Calculated properties

DFT-PBEsol gives In₂RuFeO₆ (R3) (remark: doubtful: the average over energy may be far from the value at the Fermi level itself, and can even change the other way) a density of states within about 0.2 eV of the Fermi energy of 0.740 states/eV per atom and a spin polarization near the Fermi level of 7.94 %.
rVV10 predicts that GeNb₃C₃Sn (P3m1) has a density of states within about 0.2 eV of the Fermi energy of 0.493 states/eV per atom.